Compound  Symmetry  Functional  Heat of formation [eV atom⁻¹]
Au₄Li₂Pd  Immm  PBEsol  -0.35
U₂Pt₂Sn  P4/mbm  rVV10  -0.66
Ru₂Co₂NiSi₁₀  C2/m  r2SCAN  -0.38
Mg₃Zr₂TaZn₃Sn₃  P-1  HSE06  -0.19
InGaSbBi  I2₁2₁2₁  MACE-MPA-0 (machine-learned potential)  -0.05
Tl₂PtCl₅Br  I4mm  HSE06  -0.86
Ni₃GeSe₄  I-42m  MACE-MPA-0 (machine-learned potential)  -0.23
IrBiSe  P21/c  r2SCAN  -0.30